TASK on r2SCAN geometries predicts that c-Ge (Fd-3m) at a substitutional Te doping level of 2.0×10²⁰ cm⁻³ (atomic fraction 0.463%) (periodic array of neutral dopants, at the undoped r2SCAN lattice, no spin-orbit coupling, conduction band edge taken at L) (remark: not checked against measurements; its carriers are neither clearly free nor bound) has a Γ-valley energy relative to the conduction band minimum in the undoped host of -0.077 eV, a Δ-valley energy at 0.81 Γ–X relative to the CBM (undoped) of 0.439 eV and a doping-induced change in the Δ-valley energy (k = 0.81 ΓX) relative to the conduction band edge of 0.016 eV.
LAK on r2SCAN geometries gives c-Ge (Fd-3m) at a substitutional Sb doping level of 8.1×10²⁰ cm⁻³ (atomic fraction 1.85%) (periodic array of neutral dopants, at the undoped r2SCAN lattice, no spin-orbit coupling, conduction band edge taken at L) (remark: not checked against measurements) a Γ-valley energy relative to the conduction band minimum in the undoped host of 0.032 eV, a change in Γ-valley energy upon doping, measured from the conduction band edge of 0.017 eV, a Δ-valley energy at 0.81 Γ–X relative to the CBM (undoped) of 0.300 eV and a doping-induced change in the Δ-valley energy (k = 0.81 ΓX) relative to the conduction band edge of -0.014 eV.
TASK on r2SCAN geometries gives Ge (Fd-3m) with C on 0.463% of the Ge sites (2.0×10²⁰ cm⁻³) (periodic array of neutral dopants, at the undoped r2SCAN lattice, no spin-orbit coupling, conduction band edge taken at L) (remark: not checked against measurements) a Γ-valley energy relative to the conduction band minimum in the undoped host of -0.077 eV, a change in Γ-valley energy upon doping, measured from the conduction band edge of -0.145 eV, a Δ-valley energy at 0.81 Γ–X relative to the CBM (undoped) of 0.439 eV and a doping-induced change in the Δ-valley energy (k = 0.81 ΓX) relative to the conduction band edge of 0.030 eV.
r2SCAN gives Ge (Fd-3m) with Si on 1.56% of the Ge sites (6.8×10²⁰ cm⁻³) (periodic array of neutral dopants, at the undoped r2SCAN lattice, no spin-orbit coupling, conduction band edge taken at L) (remark: not checked against measurements) a Γ-valley energy relative to the conduction band minimum in the undoped host of -0.062 eV, a change in Γ-valley energy upon doping, measured from the conduction band edge of 0.020 eV, a Δ-valley energy at 0.81 Γ–X relative to the CBM (undoped) of 0.346 eV and a doping-induced change in the Δ-valley energy (k = 0.81 ΓX) relative to the conduction band edge of -0.013 eV.
LAK on r2SCAN geometries gives c-Ge (Fd-3m) at a substitutional N doping level of 2.0×10²⁰ cm⁻³ (atomic fraction 0.463%) (periodic array of neutral dopants, at the undoped r2SCAN lattice, no spin-orbit coupling, conduction band edge taken at L) (remark: not checked against measurements) a Γ-valley energy relative to the conduction band minimum in the undoped host of 0.032 eV, a change in Γ-valley energy upon doping, measured from the conduction band edge of 0.044 eV, a Δ-valley energy at 0.81 Γ–X relative to the CBM (undoped) of 0.301 eV and a doping-induced change in the Δ-valley energy (k = 0.81 ΓX) relative to the conduction band edge of -0.038 eV.
TASK on r2SCAN geometries predicts that c-Ge (Fd-3m) at a substitutional Sn doping level of 6.8×10²⁰ cm⁻³ (atomic fraction 1.56%) (periodic array of neutral dopants, at the undoped r2SCAN lattice, no spin-orbit coupling, conduction band edge taken at L) (remark: not checked against measurements) has a Γ-valley energy relative to the conduction band minimum in the undoped host of -0.077 eV, a change in Γ-valley energy upon doping, measured from the conduction band edge of 0.017 eV, a Δ-valley energy at 0.81 Γ–X relative to the CBM (undoped) of 0.439 eV and a doping-induced change in the Δ-valley energy (k = 0.81 ΓX) relative to the conduction band edge of -0.021 eV.
TASK on r2SCAN geometries gives crystalline germanium (Fd-3m) doped to 1.4×10²¹ cm⁻³ with substitutional tellurium (3.12 atomic percent) (periodic array of neutral dopants, at the undoped r2SCAN lattice, no spin-orbit coupling, conduction band edge taken at L) (remark: not checked against measurements) a Γ-valley energy relative to the conduction band minimum in the undoped host of -0.077 eV, a change in Γ-valley energy upon doping, measured from the conduction band edge of -0.013 eV, a Δ-valley energy at 0.81 Γ–X relative to the CBM (undoped) of 0.439 eV and a doping-induced change in the Δ-valley energy (k = 0.81 ΓX) relative to the conduction band edge of -0.176 eV.
HSE06 on r2SCAN geometries gives Ge (Fd-3m) with Si on 3.12% of the Ge sites (1.4×10²¹ cm⁻³) (periodic array of neutral dopants, at the undoped r2SCAN lattice, no spin-orbit coupling, conduction band edge taken at L) (remark: not checked against measurements) a Γ-valley energy relative to the conduction band minimum in the undoped host of -0.047 eV, a change in Γ-valley energy upon doping, measured from the conduction band edge of 0.035 eV, a Δ-valley energy at 0.81 Γ–X relative to the CBM (undoped) of 0.323 eV and a doping-induced change in the Δ-valley energy (k = 0.81 ΓX) relative to the conduction band edge of -0.024 eV.
r2SCAN gives c-Ge (Fd-3m) at a substitutional As doping level of 2.0×10²⁰ cm⁻³ (atomic fraction 0.463%) (periodic array of neutral dopants, at the undoped r2SCAN lattice, no spin-orbit coupling, conduction band edge taken at L) (remark: not checked against measurements) a Γ-valley energy relative to the conduction band minimum in the undoped host of -0.062 eV, a change in Γ-valley energy upon doping, measured from the conduction band edge of -0.033 eV, a Δ-valley energy at 0.81 Γ–X relative to the CBM (undoped) of 0.346 eV and a doping-induced change in the Δ-valley energy (k = 0.81 ΓX) relative to the conduction band edge of 0.003 eV.
r2SCAN gives c-Ge (Fd-3m) at a substitutional Bi doping level of 8.1×10²⁰ cm⁻³ (atomic fraction 1.85%) (periodic array of neutral dopants, at the undoped r2SCAN lattice, no spin-orbit coupling, conduction band edge taken at L) (remark: not checked against measurements) a Γ-valley energy relative to the conduction band minimum in the undoped host of -0.062 eV, a change in Γ-valley energy upon doping, measured from the conduction band edge of -0.024 eV, a Δ-valley energy at 0.81 Γ–X relative to the CBM (undoped) of 0.346 eV and a doping-induced change in the Δ-valley energy (k = 0.81 ΓX) relative to the conduction band edge of -0.025 eV.
HSE06 on r2SCAN geometries predicts that c-Ge (Fd-3m) at a substitutional As doping level of 3.4×10²⁰ cm⁻³ (atomic fraction 0.781%) (periodic array of neutral dopants, at the undoped r2SCAN lattice, no spin-orbit coupling, conduction band edge taken at L) (remark: not checked against measurements) has a Γ-valley energy relative to the conduction band minimum in the undoped host of -0.041 eV, a change in Γ-valley energy upon doping, measured from the conduction band edge of -0.021 eV, a Δ-valley energy at 0.81 Γ–X relative to the CBM (undoped) of 0.322 eV and a doping-induced change in the Δ-valley energy (k = 0.81 ΓX) relative to the conduction band edge of 0.014 eV.
r2SCAN gives c-Ge (Fd-3m) at a substitutional Te doping level of 6.8×10²⁰ cm⁻³ (atomic fraction 1.56%) (periodic array of neutral dopants, at the undoped r2SCAN lattice, no spin-orbit coupling, conduction band edge taken at L) (remark: not checked against measurements) a Γ-valley energy relative to the conduction band minimum in the undoped host of -0.062 eV, a change in Γ-valley energy upon doping, measured from the conduction band edge of 0.035 eV, a Δ-valley energy at 0.81 Γ–X relative to the CBM (undoped) of 0.346 eV and a doping-induced change in the Δ-valley energy (k = 0.81 ΓX) relative to the conduction band edge of -0.082 eV.
r2SCAN predicts that c-Ge (Fd-3m) at a substitutional As doping level of 6.8×10²⁰ cm⁻³ (atomic fraction 1.56%) (periodic array of neutral dopants, at the undoped r2SCAN lattice, no spin-orbit coupling, conduction band edge taken at L) (remark: not checked against measurements) has a Γ-valley energy relative to the conduction band minimum in the undoped host of -0.062 eV, a change in Γ-valley energy upon doping, measured from the conduction band edge of -0.023 eV, a Δ-valley energy at 0.81 Γ–X relative to the CBM (undoped) of 0.346 eV and a doping-induced change in the Δ-valley energy (k = 0.81 ΓX) relative to the conduction band edge of 0.004 eV.
r2SCAN gives crystalline germanium (Fd-3m) doped to 1.4×10²¹ cm⁻³ with substitutional boron (3.12 atomic percent) (periodic array of neutral dopants, at the undoped r2SCAN lattice, no spin-orbit coupling, conduction band edge taken at L) (remark: not checked against measurements) a Γ-valley energy relative to the conduction band minimum in the undoped host of -0.062 eV, a change in Γ-valley energy upon doping, measured from the conduction band edge of -0.007 eV, a Δ-valley energy at 0.81 Γ–X relative to the CBM (undoped) of 0.346 eV and a doping-induced change in the Δ-valley energy (k = 0.81 ΓX) relative to the conduction band edge of 0.024 eV.